Simulation summary

We ran TASK on an O vacancy in the near-interface region of crystalline monoclinic HfO2(001) on amorphous SiO2 (3.4 Å from interface 1 on the m-HfO2 side, 3-fold Hf-coordinated site) (remark: one site in one model; the defect moves or rebonds away from this site; the same calculation in HSE06 missed its lab check) and found that its transition level above valence band of monoclinic HfO2 (+2/0) is 4.13 eV.